Simulation summary

compound, space group, case, theory, volume [Å³/atom]
ordered Ta0.5Nb0.5O2, "P21/c, No. 14", -, DFT (r2SCAN), 11.8
Al7In2Ni6, "R3, No. 146", +2.4% uniaxial strain along [1-100], PET-OMAD-S (machine-learned potential), 14.5
ZrCo3P2, P6/mmm, -, PET-OMat-S (machine-learned potential), 12.5
Zr3Ge3N8, R-3m, -, DFT-PBEsol, 11.8
L12 GeNi3, -, -, DFT-PBE, 11.4
Au2Ga2SSe3, P3m1, -, PBE+D3(BJ), 23.3
MgO6Sn5, "Pm, No. 6", -, MACE-MPA-0+D3(BJ) (machine-learned potential), 18.1
AlAs2Ga2P, "P3m1, No. 156", -, DFT (r2SCAN), 22.0